Pb₃SiO [Pm3̄m, #221] by SevenNet-l3i5 (machine-learned potential) -> ΔEf 0.03 eV per atom
CaLiNiP2 [I-4m2] by PBE (remark: doubtful: it includes the strain energy of another functional's geometry) -> ΔEf -0.84 eV per atom
CaAgCrF₆ [P3̄1c, #163] by PBE+U -> ΔEf -3.04 eV per atom
PbSi₆C₇ [R3m, #160] by PBEsol (remark: doubtful: it includes the strain energy of another functional's geometry) -> ΔEf 0.11 eV per atom
CsNdNi₄As₄ [C2/m, #12] by MACE-MPA-0 (machine-learned potential) -> ΔEf -0.45 eV per atom
HfTi3O8 [P2/m] by PBEsol (remark: doubtful: it includes the strain energy of another functional's geometry) -> ΔEf -3.16 eV per atom
B₃NAs₂ [P3m1, #156] by LDA (remark: doubtful: it includes the strain energy of another functional's geometry) -> ΔEf 0.11 eV per atom
Mg₄Bi₂BrCl [P2/m, #10] by PBE+D3 (remark: doubtful: it includes the strain energy of another functional's geometry) -> ΔEf -0.71 eV per atom